| crystal | space group | case | theory | remark | result |
|---|---|---|---|---|---|
| low quartz (silica) | - | F–F defect pair (F(O)–F(O)), in its lowest form at each charge | r²SCAN | the pair may not be bound; its two charges lie on unlike sites or axes; not checked against measurements | charge-state transition level (0/-2) referenced to the VBM 6.21 eV; dε(0/-2)/dP, referenced to the VBM -31 meV/GPa; d[E_C − ε(0/-2)]/dP 124 meV/GPa |
| Al–O bond cleavage by HCl in the aluminum silicate cluster model Al(OH)₂(H₂O)-OSi(OH)₃ in aqueous solution | - | 3 further explicit waters, etchant at 1 mol/L, its parts already together, a path on which the metal first binds the new group | PBE0-D3(BJ)/SMD//B3LYP-D4 | this method missed its lab check; the change with temperature is unreliable; the metal has fewer neighbors than in many solids, so may react far more easily than its film; the metal may hold too few waters; ωB97M-V's barriers on metals are below measured ones; forms with a further bridge, which can be much lower, were left out | log10(k_Eyring/s⁻¹) per bond at 80 °C with 1 mol/L pre-associated etchant 5.1 |
| gaseous Ir(SiH3)(CO) | - | name: carbonyl(silyl)iridium | CCSD(T)//ωB97X-D3(BJ) | not checked against measurements | vertical IP 8.43 eV; AIE (cation rearranges) 7.75 eV; vertical electron affinity 1.27 eV; E(neutral) − E(anion) at the anion's equilibrium geometry 3.29 eV |
| monoclinic hafnium oxide | P2₁/c, #14 | Fe at the Hf position (Fe(Hf)), charge +2, spin 3, about C1 symmetry, nucleus: O with 1 Fe at 2.04 Å and 3 Hf at 2.11 to 2.22 Å, 2.04 Å from the atom with the most spin | HSE | a lower, rearranged state exists | a_iso(¹⁷O) -11.5 MHz; anisotropic ¹⁷O hyperfine coupling constant b (A∥ = a + 2b) -2.97 MHz; nuclear quadrupole coupling constant of ¹⁷O -1.82 MHz; nuclear quadrupole coupling asymmetry η 0.30; Voronoi spin population of the atom 0.124 electrons; s contribution to the site's PAW-sphere spin magnetisation 0.009 electrons |
| amorphous InGaZnO_x (In/Ga/Zn molar ratio 4/2/3) | - | Ga atom (bonded to 5 O; 3.78 Å from the defect) at an O vacancy (charge 0; the missing O was bonded to 2 In and 1 Ga; nearest metals Ga at 1.6 Å, In at 1.8 Å, In at 1.9 Å, In at 3.1 Å and Ga at 3.3 Å) | r²SCAN | such values missed their lab check; a learned potential made the glass | ⁷¹Ga QCC (C_Q) -21.1 MHz; asymmetry parameter of the nuclear quadrupole interaction 0.70 |
| Os substituting for W in free-standing monolayer 2H-WSe₂ | - | - | rev-vdW-DF2 | such values missed their lab check | charge-state transition level (+2/+1) referenced to the VBM -0.23 eV; charge-state transition level (+2/+1) under the CBM 1.83 eV; (+2/+1) transition level referenced to vacuum -5.55 eV; charge-state transition level (+1/0) referenced to the VBM 0.46 eV; charge-state transition level (+1/0) under the CBM 1.14 eV; (+1/0) transition level referenced to vacuum -4.85 eV |
| Al₀.₆₇Sc₀.₃₃N in the flat-layer P6_3/mmc-type hexagonal structure (planarity imposed), 8.33% of cation sites occupied by Ga | - | clamped to the wurtzite phase's (0001) plane at 0% biaxial strain, one quasi-random Al28Sc16Ga4N48 cell | r²SCAN+rVV10 | - | N effective coordination number 3.6; mean bond distance of N to its bonded neighbours 1.910 Å |
| 3C-silicon carbide | F4̄3m, #216 | Tiᵢ diffusion, path: the lowest for long-range travel, charge +4 | HSE | not checked against measurements | minimum eigenvalue of ΔP_ij = P_ij(saddle) − ⟨P_ij(ground state)⟩, averaged over orientations, P being the elastic dipole tensor (positive for expansion) -16.3 eV; second-largest eigenvalue of the migration dipole tensor P_sad − ⟨P_gs⟩, ground state averaged over its orientations, positive sign for dilation 9.2 eV; highest principal value of the activation elastic dipole tensor (saddle point minus orientation-averaged ground state, positive for expansion) 9.2 eV |
| CH₂NH₂(ads) → CHNH₂(ads) + H(ads) on the Ru(0001) surface | - | - | harmonic transition-state theory on r²SCAN+rVV10//rev-vdW-DF2 | the same calculation in rev-vdW-DF2 missed its lab check on barriers | log10 k_fwd (s⁻¹) at 200 °C 10.7; log10 k_fwd (s⁻¹) at 300 °C 11.1; log10 k_fwd (s⁻¹) at 400 °C 11.4; base-10 logarithm of the per-site reverse rate constant in s⁻¹ at 300 °C and unit coverages 7.9 |
| NH₂ adsorbed on the MeCp-precovered Ir(111) surface (1.2 MeCp/nm²) | - | 1.61 nm² cell | optB88-vdW//rev-vdW-DF2 | the same calculation in rev-vdW-DF2 missed its lab check on clean surfaces | ΔE_form (ref. NH₃(g) and H₂(g)) -0.31 eV |
| the gas-phase dissociative electron attachment e⁻ + IrH(PF3)2 → IrH(PF3) + PF3⁻ | - | - | PBE0-D3(BJ)//ωB97X-D3(BJ) | not checked against measurements | thermochemical threshold at 0 K 2.30 eV |
| an O vacancy with added Cl near the interface of amorphous HfO2 on amorphous In2O3 | - | 2.0 Å into the amorphous HfO2 from interface 1 | HSE | one site in one model; a metastable level; this method missed its lab check | (+2/+1) charge transition level above the a-In₂O₃ VBM 0.97 eV |
| single Rh adatom on a monolayer of Rh adopting the in-plane lattice of Cu(111) | - | - | GGA-PBEsol | the same calculation in r2SCAN+rVV10 missed its lab check on metal adatoms; the added element's arrangement is assumed | adsorption energy relative to the free atom (negative = bound) -4.794 eV |
| Al(CH₃CH(CH₂)CH₃)F₂* on Al-terminated RuAl(100) | - | - | rev-vdW-DF2 | this method missed its lab check on binding energies | harmonic-oscillator adsorption free energy at 10 Pa, 200 °C -1.16 eV; harmonic-oscillator adsorption free energy at 10 Pa, 300 °C -0.87 eV; harmonic-oscillator adsorption free energy at 10 Pa, 400 °C -0.59 eV |
| cleavage of chlorine from surface-bound Si₂Cl₆, with SiCl₂SiCl₃ and Cl both staying adsorbed, on NbSi₂(101̄2) terminated by silicon | - | - | optB88-vdW//rev-vdW-DF2 | the same calculation in rev-vdW-DF2 missed its lab check | transition-state energy relative to the adsorbed reactant 0.33 eV; saddle-point energy with respect to the gaseous reactant -0.34 eV |
| tetragonal (P42/nmc) Hf0.5Zr0.5O2 with La on 3.12% of the cation sites, Y on 3.12% of the cation sites and compensating vacancies on 1.56% of the O sites | - | stress-free, one quasi-random Hf15Zr15LaYO63 cell | r²SCAN+rVV10 | the tetragonal cell is distorted, and is tetragonal only on average | Y effective coordination number 7.8; mean bond distance of Y to its bonded neighbours 2.315 Å; O effective coordination number 3.4; mean bond distance of O to its bonded neighbours 2.149 Å |